Computed values

Crystal; Case; Method; Remark; Upper bound on log10(k∞/s⁻¹) at 200 °C; Upper bound on log10(k∞/s⁻¹) at 300 °C; Upper bound on log10(k∞/s⁻¹) at 400 °C
the gas-phase reaction As(iPr)3 → As(iPr)2 + iPr; -; a collision-limit estimate on CCSD(T)//PBE0-D3(BJ); not checked against measurements; -6.6; -1.9; 1.4
gas-phase reaction NBr3 → NBr2 + Br; -; a collision-limit estimate on ωB97M(2)//PBE0-D3(BJ); not checked against measurements; 3.7; 6.0; 7.6
gas-phase reaction [Y(tBu)3]2 → 2 Y(tBu)3; -; a collision-limit estimate on r2SCAN-D4//PBE0-D3(BJ); not checked against measurements; 3.1; 6.3; 8.5
gas-phase reaction V(OH)4 → V(OH)3 + OH; -; a collision-limit estimate on ωB97M(2)//PBE0-D3(BJ); not checked against measurements; -24.2; -16.6; -11.3
the gas-phase reaction CH3 → CH2 + H; -; a collision-limit estimate on ωB97M-V//PBE0-D3(BJ); not checked against measurements; -34.4; -25.4; -19.1
gas-phase reaction Al(GeH3)Cl2 → AlCl2 + GeH3; -; a collision-limit estimate on ωB97M-V//PBE0-D3(BJ); not checked against measurements; -14.7; -9.1; -5.3
the gas-phase reaction AlH2(NH2) → AlH2 + NH2; -; a collision-limit estimate on PBE0-D3(BJ); not checked against measurements; -30.2; -21.8; -15.9
gas-phase reaction MnCp(CO)2(py) → MnCp(CO)(py) + CO; py: pyridine; a collision-limit estimate on CCSD(T)//PBE0-D3(BJ); "not checked against measurements; a ground state's spin is unsure"; -0.7; 2.8; 5.3